First-principles data

[PBEsol] InAu2SbBi2 (R3m), (11-20) surface, 4.7 Å film: surface formation energy = 0.47 J/m2
[r2SCAN0] monoclinic Mg3Zn3S4Se2 (Cm, No. 8), substitutional aluminum impurity at the zinc site (site 1 of 3), 11.1% Al (remark: doubtful): net spin magnetisation per cell = 1 Bohr magnetons
[r2SCAN+SOC] rhombohedral HfTiN2 (R-3m, No. 166), (11-20) facet, 6.2 Å film: density of states N(E) averaged over approximately EF ± 0.2 eV = 0.538 states/eV per atom
[HSE06] monoclinic Y2Cu2O5 (C2/m, No. 12), (010) facet, 7.8 Å film (remark: doubtful: it includes the strain energy of another functional's geometry): surface formation energy = 1.01 J/m2
[PBEsol] monoclinic Ga4Se3Te3 (Cm, No. 8): lowest ω_opt(Γ) (< 0 if imaginary) = 36.73 cm⁻¹
[PET-OMat-S (machine-learned potential)] Ge3Si13 (P1), neutral Si vacancy (site 2 of 7), 32-atom cell, Si-rich: ΔEf = 3.16 eV
[GW (G₀W₀@r2SCAN)] orthorhombic BaSrGa4O8 (Imm2, No. 44), substitutional lead impurity at the gallium site, 1 in 8 (remark: doubtful): calculated largest energy gap near the Fermi level = 2.009 eV
[PBEsol] monoclinic Ag3Br4Cl (Cm, No. 8): volume = 26.0 Å³ per atom
[PET-OMat-S (machine-learned potential)] cubic W6PdIr (Pm-3, No. 200): transverse sound velocity vt of the polycrystalline aggregate = 2.163 km s⁻¹, Debye temperature (elastic) = 288.5 K
[PBEsol] tetragonal Ag5Se4 (I4/m, No. 87), (001) facet, 8.6 Å film: mean nearest-neighbour distance = 2.520 Å, vertical distance between the film's topmost and bottommost nuclei = 7.430 Å, minimum distance between any two atoms = 2.491 Å
[r2SCAN+D3(BJ)] hexagonal KZnSb (P-6m2, No. 187), substitutional lithium impurity at the zinc site, 1 in 8: substitutional energy = 0.00 eV
[r2SCAN] cubic Mg8SiGe3 (Pm-3m, No. 221), substitutional antimony impurity at the germanium site, 1 in 6: substitutional energy = 0.21 eV
[r2SCAN] hexagonal V4ZnGeC2 (P-6m2, No. 187): volume = 11.8 Å³ per atom
[r2SCAN] NdSF (P4/nmm), (001) surface, 20.4 Å film: ionization potential (IP) = 6.67 eV
[r2SCAN] monoclinic Sr2CaRuO6 (P21/c, No. 14), substitutional iridium impurity at the ruthenium site, 1 in 4: density of states N(E) averaged over approximately EF ± 0.4 eV = 0.298 states/eV per atom, spin polarization P close to the Fermi level = 97.31 %, net spin magnetisation per cell = 9 Bohr magnetons, maximum site-projected spin moment = 1.278 Bohr magnetons
[r2SCAN] rhombohedral Ag3Al4 (R-3m, No. 166), (0001) facet, 15.2 Å film: density of states N(E) averaged over approximately EF ± 0.2 eV = 0.362 states/eV per atom
[PBEsol] hexagonal Hf3Zr3AuSb2 (P-62m, No. 189): elastic constant C33 = 173.3 GPa, elastic constant C44 = 80.57 GPa, Poisson's ratio νH in the Hill approximation = 0.284, polycrystalline P-wave velocity = 4.506 km s⁻¹, transverse sound velocity vt of the polycrystalline aggregate = 2.475 km s⁻¹, Debye temperature (elastic) = 296.5 K
[TPSS] fergusonite LaNbO4, (110) facet, 14.6 Å film (remark: doubtful: it includes the strain energy of another functional's geometry): surface formation energy = 0.90 J/m2
[optB88-vdW] orthorhombic BaMgSi (Pnma, No. 62) (remark: doubtful: it includes the strain energy of another functional's geometry): heat of formation = -0.49 eV/atom
[TM] KTe (P-62m), Sr substituting for K (site 1 of 2), 1 in 18 (remark: doubtful: it includes the strain energy of another functional's geometry): substitutional energy = -1.57 eV
[LDA] rhombohedral YZnAsO (R-3m, No. 166), neutral oxygen interstitial, 32-atom cell, from the pure elements (remark: doubtful: it includes the strain energy of another functional's geometry): ΔEf = -2.96 eV
[r2SCAN+rVV10] tetragonal Ag2TeI4 (I4/m, No. 87), (101) facet, 11.0 Å film: ionization potential (IP) = 5.73 eV
[r2SCAN+rVV10+SOC] YHf2N3 (Immm): density of states N(E) averaged over approximately EF ± 0.4 eV = 0.241 states/eV per atom
[r2SCAN] Pt2NiIn4 (R-3m), (10-11) surface, 7.2 Å film: surface formation energy = 0.84 J/m2
[PBEsol] orthorhombic Ca3Pt2Au (Cmmm, No. 65), (100) facet, 4.9 Å film (remark: doubtful): workfunction = 2.73 eV
[LDA] trigonal SnSi4C3Ge2 (P3m1, No. 156), substitutional nitrogen impurity at the carbon site (next to 1 Si), 1 in 9 (remark: doubtful: it includes the strain energy of another functional's geometry): substitutional energy = -0.94 eV
[rMGGAC] hexagonal La2PdSi3 (P6/mmm, No. 191), neutral palladium-on-lanthanum antisite (next to 12 Si), 24-atom cell: density of states N(E) averaged over approximately EF ± 0.4 eV = 0.414 states/eV per atom
[HSE06] SiAs, freestanding sheet: ionization potential (IP) = 5.91 eV
[PBEsol+SOC] Al2O3 (Pbcn), V substituting for Al, 12.5% V: net spin magnetisation per cell = 1.999 Bohr magnetons, maximum site-projected spin moment = 1.814 Bohr magnetons, magnitude of the largest atomic orbital magnetic moment = 0.049 Bohr magnetons
[HSEsol] monoclinic PbCdOCl2 (P21/c, No. 14), (010) facet, 12.0 Å film: conduction band minimum below the vacuum level = 3.39 eV
[r2SCAN+SOC] Zr2WGe2 (P4/mbm), (100) surface, 13.6 Å film: surface formation energy = 2.37 J/m2
[r2SCAN] cubic V6AlGe (Pm-3, No. 200), neutral germanium-site vacancy, 32-atom cell, from the pure elements: ΔEf = 4.80 eV